Computed values

Task: estimate the AMSET (on r2SCAN's bands) result for YCdSnSbO7 in Imma, No. 74 (wavelength: 248, thickness: 2000, diameter: 50, bias: 3, gap: HSE06, bands: semilocal).
Answer: mobility of electrons in the photodiode 86.1 cm²/(V s) and mobility of holes in the photodiode 2.7 cm²/(V s)

Task: estimate the r2SCAN+rVV10 result for K4Pt in R-3m, No. 166.
Answer: plasma frequency along a 2.04 eV, plasma frequency along b 2.04 eV, plasma frequency along c 1.70 eV and highest plasma frequency of any direction 2.04 eV

Task: estimate the r2SCAN result for Hf3ON3 in Pm-3m.
Answer: bulk modulus 249 GPa

Q: What does HSE06 give for KCaSiS3 in C2/m, No. 12?
A: The net magnetic moment is 0.00 μB per atom.

Task: estimate the Boltzmann equation in r2SCAN+rVV10 result for Tl2MnTeO6 in P-31c, No. 163 (temperature: 300).
Answer: mean width of the phonons, as a share of their frequency, at 300 K by the Boltzmann equation in r2SCAN 1.47 % and share of the lattice thermal conductivity that is tunnelling between modes at 300 K by the Boltzmann equation in r2SCAN 5.67 %

Task: estimate the HSE06 result for zinc-blende MgSe in F-43m (temperature: 300).
Answer: lattice thermal conductivity in its best direction at 300 K by the Boltzmann equation in HSE06 25.59 W/(m K), mean lattice thermal conductivity with one isotope of each element at 300 K by the Boltzmann equation in HSE06 28.17 W/(m K), share of the heat-carrying phonons' scattering that is by four-phonon collisions at 300 K by the Boltzmann equation in HSE06 15.4 %, free path beyond which half of the heat is carried at 300 K by the Boltzmann equation in HSE06 87.0 nm, lattice thermal conductivity along a at 300 K by the Boltzmann equation in HSE06 25.59 W/(m K) and lattice thermal conductivity along b at 300 K by the Boltzmann equation in HSE06 25.59 W/(m K)

Q: What does a symmetry test for piezoelectricity give for Zn(NH2)F in I4mm?
A: The largest harvesting figure e31,f²/ε is 0.0 GPa, the hydrostatic piezoelectric coefficient is 0.0 pC/N, the largest piezoelectric shear coefficient is 0.0 pC/N and the largest coupling of a shear thickness vibration is 0.0 %.

Q: What does r2SCAN+U give for Cd2Ni3O8 in C2/m, No. 12?
A: The bulk modulus is 163 GPa.